1. reaction MoHCp(CO)3* → MoH(cyclo[CCHCHCHCH])(CO)3* + H* on Mo(110) precovered with 11.4 O per nm², 1.75 nm² surface supercell: optB88-vdW//rev-vdW-DF2 (remark: the same calculation in rev-vdW-DF2 missed its lab check on clean surfaces' barriers; the layer has a lower arrangement that the search missed; the barrier may be far too high, as the path may not begin at the reactant's lowest pose; it binds differently on the clean surface) difference in gas-referenced transition-state energy between the covered and clean surfaces (covered − clean) 3.02 eV
2. reaction Ta(CH₃)₃Cl₂* + H* → Ta(CH₃)₃Cl* + HCl* on Si-terminated TaSi₂(101̄2) precovered with 13.8 H per nm², 1.53 nm² surface supercell: optB88-vdW//rev-vdW-DF2 (remark: the same calculation in rev-vdW-DF2 missed its lab check on clean surfaces' barriers; the layer rearranges into a higher form than its reference, and a lower one may exist; it binds differently on the clean surface) difference in gas-referenced transition-state energy between the covered and clean surfaces (covered − clean) 1.44 eV
3. the reaction SiH3Cl* → SiH2Cl* + H* on Si-terminated IrSi(011) (axes b < a < c) precovered with 5.1 F per nm², 1.57 nm² cell: optB88-vdW//rev-vdW-DF2 (remark: the same calculation in rev-vdW-DF2 missed its lab check on clean surfaces' barriers; the clean surface's value is doubtful) difference in gas-referenced transition-state energy between the covered and clean surfaces (covered − clean) -0.17 eV
4. BH₃(ads) → BH₂(ads) + H(ads) on Me-amd-precovered (3.1 nm⁻²) Ru(0001), 1.59 nm² cell, Me-amd: N,N'-dimethylacetamidinate: rev-vdW-DF2 (remark: this method missed its lab check on clean surfaces' barriers; the clean surface's cell may differ in width) difference in gas-referenced transition-state energy between the covered and clean surfaces (covered − clean) 0.23 eV
5. the reaction Ir(EtCp)(CO)2* → Ir(EtCp)(CO)* + CO* on Ir(111) precovered with 7.4 O per nm², 1.61 nm² cell: r2SCAN+rVV10//rev-vdW-DF2 (remark: the same calculation in rev-vdW-DF2 missed its lab check on clean surfaces' barriers; the saddle has no imaginary mode on a rigid slab; it binds differently on the clean surface) difference in gas-referenced transition-state energy between the covered and clean surfaces (covered − clean) 1.94 eV
6. reaction SiH3CH3* → SiH2CH3* + H* on Si-terminated CoSi2(111) precovered with 2.7 Me-amd per nm², 1.49 nm² cell, Me-amd: N,N'-dimethylacetamidinate: optB88-vdW//rev-vdW-DF2 (remark: the same calculation in rev-vdW-DF2 missed its lab check on clean surfaces' barriers; the layer has a lower arrangement that the search missed; counts from the reactant's rearranged layer; the top may be too high, as its layer is in a higher form than the reactant's; the clean surface's cell may differ in width; it binds differently on the clean surface) difference in gas-referenced transition-state energy between the covered and clean surfaces (covered − clean) 0.37 eV
7. the reaction Rh(MeCp)(chd)* → Rh(MeCp)* + chd* on Rh(111) precovered with 1.3 (MeCp) per nm², 1.57 nm² cell, chd: 1,3-cyclohexadiene: rev-vdW-DF2 (remark: this method missed its lab check on clean surfaces' barriers; the barrier may be too high, as the path starts above the reactants' lowest state; the saddle is mainly another motion than the bond's breaking; the clean surface's value is doubtful) difference in gas-referenced transition-state energy between the covered and clean surfaces (covered − clean) 0.74 eV
8. bond scission in Si₃H₈* yielding SiH₃SiH₂SiH₂* + H* on Si-terminated NbSi₂(101̄2) after adsorption of an additional 13.7 Si atoms nm⁻², 1.53 nm² surface supercell: r2SCAN+rVV10//rev-vdW-DF2 (remark: the same calculation in rev-vdW-DF2 missed its lab check on clean surfaces' barriers; the layer has a lower arrangement that the search missed; it binds differently on the clean surface) difference in gas-referenced transition-state energy between the covered and clean surfaces (covered − clean) 1.58 eV
9. SiH₃Cl(ads) → SiH₃(ads) + Cl(ads) on Si-terminated NiSi₂(111), PF₃-precovered at 1.7 nm⁻², 1.15 nm² surface supercell: RPBE//rev-vdW-DF2 (remark: only an estimate, as no saddle converged) difference in gas-referenced transition-state energy between the covered and clean surfaces (covered − clean) -0.07 eV
10. SiH₃N(CH₃)₂* → SiH₂N(CH₃)₂* + H* on Br-precovered, Si-terminated tetragonal WSi₂(112) (6.4 Br/nm²), 1.24 nm² surface supercell: rev-vdW-DF2 (remark: this method missed its lab check on clean surfaces' barriers; the layer has a lower arrangement that the search missed; the surface itself rearranges; the layer rearranges into a higher form than its reference, and a lower one may exist; DFT didn't follow the whole path; it binds differently on the clean surface) difference in gas-referenced transition-state energy between the covered and clean surfaces (covered − clean) 1.54 eV
11. SiH₂I₂* → SiHI₂* + H* over Ni-terminated δ-Ni₂Si(100) (axes b < a < c) in the presence of 13.4 Si per nm², 1.05 nm² surface supercell: RPBE//rev-vdW-DF2 (remark: the surface itself rearranges; it binds differently on the clean surface) difference in gas-referenced transition-state energy between the covered and clean surfaces (covered − clean) 2.17 eV
12. reaction Ni(iPr-amd)2* → Ni(iPr-amd)* + iPr-amd* on Al/Ni-terminated NiAl(110) precovered with 1.8 CH3CH(CH2)CH3 per nm², 1.64 nm² cell, iPr-amd: N,N'-diisopropylacetamidinate: rev-vdW-DF2 (remark: this method missed its lab check on clean surfaces' barriers; the barrier may be far too high, as the path may not begin at the reactant's lowest pose; the surface itself rearranges; the layer rearranges into a higher form than its reference, and a lower one may exist; the clean surface was searched harder than the layer; it binds differently on the clean surface) difference in gas-referenced transition-state energy between the covered and clean surfaces (covered − clean) 1.70 eV
13. SiH₂I₂* → SiHI₂* + H* on Co/Si-terminated CoSi(100) with 4.3 preadsorbed PF₃ per nm², 1.17 nm² surface supercell: rev-vdW-DF2 (remark: this method missed its lab check on clean surfaces' barriers; it binds differently on the clean surface; the clean surface's value is doubtful) difference in gas-referenced transition-state energy between the covered and clean surfaces (covered − clean) 1.32 eV
14. Cl elimination from adsorbed SiH₂Cl₂ to adsorbed SiH₂Cl on Si-terminated PtSi(011) (lattice axes b < a < c) carrying 15.8 preadsorbed Si/nm², 1.58 nm² surface supercell: RPBE//rev-vdW-DF2 (remark: the search may have missed a lower arrangement of the layer; it binds differently on the clean surface) difference in gas-referenced transition-state energy between the covered and clean surfaces (covered − clean) 0.04 eV
15. the reaction Si3H8* → SiH3SiHSiH3* + H* on Si-terminated C54-TiSi2(111) precovered with 15.4 F per nm², 1.36 nm² cell: rev-vdW-DF2 (remark: this method missed its lab check on clean surfaces' barriers; the layer has a lower arrangement that the search missed; the surface itself rearranges; counts from the reactant's rearranged layer; the top may be too high, as its layer is in a higher form than the reactant's; may include a further rebuilding of the surface; it binds differently on the clean surface; the clean surface's value is doubtful) difference in gas-referenced transition-state energy between the covered and clean surfaces (covered − clean) 2.85 eV
16. surface reaction SiH₃N(CH₃)₂_ad → SiH₂N(CH₃)₂_ad + H_ad on Si-terminated Mo₃Si(110) in the presence of 5.9 coadsorbed I per nm², 1.35 nm² surface supercell: optB88-vdW//rev-vdW-DF2 (remark: the same calculation in rev-vdW-DF2 missed its lab check on clean surfaces' barriers; the layer rearranges into a higher form than its reference, and a lower one may exist; getting through the layer probably has a higher barrier; it binds differently on the clean surface) difference in gas-referenced transition-state energy between the covered and clean surfaces (covered − clean) 2.68 eV
17. surface reaction AlH(CH₃)₂_ad → Al(CH₃)₂_ad + H_ad on Al-terminated Al₃Ti(110) in the presence of 15.0 coadsorbed F per nm², 1.4 nm² surface supercell: rev-vdW-DF2 (remark: this method missed its lab check on clean surfaces' barriers; the layer has a lower arrangement that the search missed; the saddle has no imaginary mode on a rigid slab; the surface itself rearranges; may include a further rebuilding of the surface; it binds differently on the clean surface) difference in gas-referenced transition-state energy between the covered and clean surfaces (covered − clean) 0.34 eV
18. MoBr₄* dissociation to MoBr₃* + Br* over Si-precovered, Si-terminated tetragonal MoSi₂(112) (16.9 adatoms/nm²), 1.24 nm² surface supercell: rev-vdW-DF2 (remark: this method missed its lab check on clean surfaces' barriers; the layer has a lower arrangement that the search missed; the saddle has no imaginary mode on a rigid slab; the surface itself rearranges; counts from the reactant's rearranged layer; the clean surface's value is doubtful) difference in gas-referenced transition-state energy between the covered and clean surfaces (covered − clean) 0.02 eV
19. reaction H2* + Cl* → HCl* + H* on Si-terminated MnP-type RhSi(011) (axes b < a < c) precovered with 8.8 Cl per nm², 1.58 nm² surface supercell: RPBE//rev-vdW-DF2 (remark: it binds differently on the clean surface) difference in gas-referenced transition-state energy between the covered and clean surfaces (covered − clean) 1.15 eV
20. reaction Ru(acac)2(CO)2* → Ru(acac)(CO)2* + acac* on Al-terminated RuAl(100) precovered with 1.9 CH3CH(CH2)CH3 per nm², 1.61 nm² cell, acac: acetylacetonate: r2SCAN+rVV10//rev-vdW-DF2 (remark: the same calculation in rev-vdW-DF2 missed its lab check on clean surfaces' barriers; the clean surface was searched harder than the layer) difference in gas-referenced transition-state energy between the covered and clean surfaces (covered − clean) -0.77 eV
21. reaction Ni(CH2CHCH2)(Cp)* → Ni(cyclo[CCHCHCHCH])(CH2CHCH2)* + H* on Ni/Si-terminated NiSi(111) precovered with 2.6 N(CH3)2 per nm², 1.16 nm² surface supercell: rev-vdW-DF2 (remark: this method missed its lab check on clean surfaces' barriers; the barrier may be too high, as the path starts above the reactants' lowest state; the layer rearranges into a higher form than its reference, and a lower one may exist; it binds differently on the clean surface) difference in gas-referenced transition-state energy between the covered and clean surfaces (covered − clean) 0.68 eV
22. reaction Sc(Cp)* → Sc(cyclo[CCHCHCHCH])* + H* on Al/Sc-terminated Al3Sc(111) precovered with 6.9 Sc per nm², 1.16 nm² surface supercell: r2SCAN+rVV10//rev-vdW-DF2 (remark: the same calculation in rev-vdW-DF2 missed its lab check on clean surfaces' barriers) difference in gas-referenced transition-state energy between the covered and clean surfaces (covered − clean) -1.57 eV
23. the reaction AlH3(N(CH3)3)* → AlH2(N(CH3)3)* + H* on Al-terminated Al3Ta(110) precovered with 17.2 Al per nm², 1.4 nm² cell: r2SCAN+rVV10//rev-vdW-DF2 (remark: the same calculation in rev-vdW-DF2 missed its lab check on clean surfaces' barriers; the clean surface's value is doubtful) difference in gas-referenced transition-state energy between the covered and clean surfaces (covered − clean) 1.00 eV
24. the reaction AlH(CH3)2* → Al(CH3)2* + H* on Al-terminated γ-TiAl(110) precovered with 8.8 Cl per nm², 1.37 nm² cell: RPBE//rev-vdW-DF2 (remark: the layer has a lower arrangement that the search missed; the surface itself rearranges; counts from the reactant's rearranged layer; the top may be too high, as its layer is in a higher form than the reactant's; the search may have missed a lower arrangement of the layer; may include a further rebuilding of the surface; the layer is metastable; it binds differently on the clean surface) difference in gas-referenced transition-state energy between the covered and clean surfaces (covered − clean) 0.72 eV